| formula | system | functional | remark | preferred charge state in the p-type limit (Fermi level at the GaN VBM) [e] | lowest-energy charge state with the Fermi level at the GaN CBM [e] |
|---|---|---|---|---|---|
| Ga_Si near the SiO₂/GaN heterointerface on the polar faces | 1.3 Å into the amorphous SiO2 from interface 2, the N face, (000-1), of GaN against SiO2, at a site bonded to 1 N + 3 O | DFT-HSE06 | one site in one model; shallow levels aren't counted | 1 | -1 |